First-principles data

Formula & System & Method & Remark & Result \\
\hline
In-Zn-O in the amorphous phase (In:Zn at. ratio 5:1) & In atom (bonded to 5 O; to 6 O without the defect; 2.75 Å from the defect) at interstitial H (charge +1; as a hydroxyl; nearest metals Zn at 2.2 Å, In at 2.5 Å, In at 2.5 Å, Zn at 2.7 Å and In at 2.8 Å) & DFT (r2SCAN) & such values missed their lab check, which had only other elements; a learned potential made the glass & quadrupole coupling C_Q of ¹¹⁵In 253 MHz; field-gradient asymmetry η 0.49 \\
the gas-phase reaction [In(CF3)3]2 → 2 In(CF3)3 & - & a collision-limit estimate on PBE0-D3(BJ) & not checked against measurements; the dimer is a loose pair; at the collision or kT/h limit & log10 of an upper bound on the high-pressure rate constant in s⁻¹ (200 °C) 13.0 \\